Calculated properties

## ordered CdS0.5Te0.5 (R3m, rhombohedral)
Stillinger-Weber (force field) results
cell volume per atom: 29.1 Å³/atom

## NaBa4Bi3O (I4/mcm, tetragonal), +2% [001] uniaxial strain
GGA-PBEsol results
remark: doubtful: the gap is so narrow that the bands may be inverted
electron effective mass m*: 0.39 m_0

## In2BiF (P4/nmm), -0.8% biaxial strain in the (001) plane
PBE+D3(BJ) results
DOS within ~0.2 eV of EF: 0.259 states/eV per atom
strain energy Es: 0.889 meV/atom
mean in-plane stress σ∥ (positive = tensile): -0.564 GPa

## ZnGeO2 (P4/nmm, tetragonal)
r²SCAN results
electron effective mass m*: 0.61 m_0